PET-OMAD-S+D3(BJ) (machine-learned potential) predicts that Al8Te2Se3S3 in Cm (-1.5% biaxial strain in the (100) plane) has an average volume per atom of 23.2 A^3/atom.